DFT results

MnSeSN3Cl2 (P-1)
functional: vdW-DF
net magnetic moment: 0.25 μB/atom

trigonal Sc₂H₂IBr₃ (#156)
functional: PET-MAD-S 1.6+D3(BJ) (machine-learned potential)
volume: 20.2 Å³/atom

Ga2Al3As5 (Cm)
functional: SCAN+rVV10
remark: doubtful: it includes the strain energy of another functional's geometry
formation energy: -0.49 eV/atom

VPO5 (P4/nmm), started as P4/nmm
functional: PET-OMAD-S (machine-learned potential)
bulk modulus: 51 GPa

rhombohedral Ru₂Co₄Ag (#160)
functional: optPBE-vdW
remark: doubtful: it includes the strain energy of another functional's geometry
formation energy: 0.29 eV/atom

rhombohedral Sc₄RhCu₂Al (#166)
functional: r²SCAN
density of states within about 0.2 eV of the Fermi level: 0.586 states/eV per atom

scheelite-type SrMoO₄ (#88), at 8 GPa
functional: HSE
mean electron effective mass: 2.46 m_e

FePtAgCu (I-4m2)
functional: MACE-MPA-0 (machine-learned potential)
shear modulus (Hill average): 57.67 GPa
Young's modulus (Hill average): 154.3 GPa
elastic constant C11: 216.3 GPa
elastic constant C12: 112.6 GPa
elastic constant C13: 143.8 GPa
elastic constant C33: 195.1 GPa

C22H8NiO6S12 (P21/c)
functional: HSE06+D3(BJ)
remark: doubtful: the result may have an error that comes from the set-up or the analysis
hole mass (harmonic mean over directions): 1.931 m_e

orthorhombic Na₂AuBi (#63)
functional: GGA-PBEsol
formation energy: -0.34 eV/atom

orthorhombic Ga₄NPAs₂ (#25)
functional: HSE
remark: doubtful: it includes the strain energy of another functional's geometry
energy relative to the P-4m2 order: -5.857 meV/atom

rhombohedral ZnAl₂SnO₆ (#146), R3 order with 23% unlike pairs
functional: HSE
formation energy: -2.32 eV/atom

tetragonal CaTiO3 (I4/mcm), +2.25% shear strain between [100] and [001]
functional: HSE
calculated smallest direct gap: 3.825 eV
energy relative to the unstrained cell: 2.060 meV/atom
shear stress: 2.761 GPa
lab value: unstrained CaTiO3 (orthorhombic perovskite, Pnma): smallest direct gap = 3.5 eV (Gamma-Gamma, approximate)

orthorhombic ScGa₂AlN₄ (#25)
functional: r²SCAN
onset of strong absorption (10 per μm): 3.981 eV
reflectance at 589 nm: 17.68 %
refractive index at 589 nm: 2.451
extinction coefficient at 589 nm: 0.000
refractive index at 193 nm: 2.400
extinction coefficient at 193 nm: 1.886

MgHg2Zn2Te5 (R3m), R3m order with 29% unlike pairs
functional: PET-OMat-S (machine-learned potential)
energy relative to the R3m order with 43% unlike pairs: -0.085 meV/atom

CuTaNbSb3 (I212121)
functional: PET-OMat-S (machine-learned potential)
formation energy: -0.10 eV/atom

orthorhombic Nb₃C₂ (#63)
functional: HSE
calculated band gap: 0.00 eV

Ag4CuAuNb2Te8 (I-4m2), at 4.5 GPa
functional: revPBE0
calculated band gap: 2.19 eV

Sn4SSe2Te (P4/mmm)
functional: GGA-PBEsol
volume: 26.9 Å³/atom

tetragonal Li₂YbGdF₈ (#82)
functional: HSE
remark: 4f moments left out
largest spin moment on one atom: 6.843 μB

cubic Fe₃CuO (#221)
functional: BEEF-vdW
bulk modulus: 154 GPa

monoclinic KMgCuSe₂ (#13), on the lattice of KMgCuS2
functional: DD-PBE0
calculated band gap: 3.19 eV

hexagonal MoNi₇ (#187)
functional: PET-OMat-S (machine-learned potential)
volume: 11.3 Å³/atom

orthorhombic Pd₃InSn₃Bi (#25), at 4.5 GPa
functional: MACE-MPA-0 (machine-learned potential)
volume: 21.3 Å³/atom